Calculated properties

optB88-vdW//rev-vdW-DF2 predicts that CCH2CH2CH(O)CHC(ads) on W(110) (remark: the same calculation in rev-vdW-DF2 missed its lab check) has a formation energy w.r.t. CH4(g) + H2O(g) + H2(g) of 3.08 eV.
rev-vdW-DF2 predicts that CH3C(C)CC(CH2)CH2(ads) on Ru(10-15) (remark: this method missed its lab check) has a ΔEf [CH4(g)/H2(g) reference] of 5.18 eV.
optB88-vdW//rev-vdW-DF2 gives SiH3 adsorbed on the Si-terminated CoSi2(111) surface precovered with 16.1 Si atoms/nm² (1.12 nm² cell) (remark: the same calculation in rev-vdW-DF2 missed its lab check on clean surfaces) a ΔEf [SiH4(g)/H2(g) reference] of -0.73 eV and an E_ads − E_ads(clean surface), positive if weaker of 0.08 eV.
RPBE//rev-vdW-DF2 gives HCOO adsorbed on the (111) face of rhodium already covered with 1.9 cyclopentadienyl ligands per square nanometer (1.57 nm² cell) (remark: the same calculation in rev-vdW-DF2 missed its lab check on clean surfaces) a formation energy w.r.t. H2O(g) + CH4(g) + H2(g) of 1.98 eV.
DFT-HSE06 predicts that interstitial F in amorphous In-Ga-Zn oxide (In:Ga:Zn = 3:1:1) (at a site where it rests at charge -1 as a fluoride ion, with F bonded to In at 2.11 Å, In at 2.30 Å, Fermi level at the conduction band minimum, against ½F2) (remark: a learned potential made the glass; not checked against measurements; one site in one model) has an E^f (q = -1) of -2.61 eV.
optB88-vdW//rev-vdW-DF2 predicts that OH adsorbed on Ir(111) precovered with 5.8 O per nm² (1.03 nm² cell) (remark: the same calculation in rev-vdW-DF2 missed its lab check on clean surfaces) has a ΔEf [H2O(g)/H2(g) reference] of 0.13 eV and an E_ads − E_ads(clean surface), positive if weaker of -0.05 eV.
DFT-HSE06 gives interstitial O in amorphous InGaZnO4 (at a site where it rests at charge 0 as a peroxide ion, with O bonded to Ga at 1.88 Å, Zn at 1.98 Å, and O bonded to Zn at 2.02 Å, In at 2.45 Å, Fermi level at the conduction band minimum, against ½O2) (remark: a learned potential made the glass; not checked against measurements, and a related check on crystals missed; a single hole may be bound too weakly; one site in one model; includes a lasting rearrangement of the glass) an E^f (q = -1) of 0.07 eV.
DFT-r2SCAN predicts that interstitial O near the interface of amorphous HfO2 on amorphous InGaZn4O7 (2.8 Å into the amorphous InGaZn4O7 from interface 1, bonded to 1 In + 1 O + 1 Zn at charge +1, bonded to 1 Ga + 3 Zn at charge -2, Fermi level at the VBM of amorphous InGaZn4O7, against O2 molecules) (remark: one site in one model; its depth differs with its charge; not checked against measurements) has a defect formation energy E_f for q = -2 of 2.67 eV.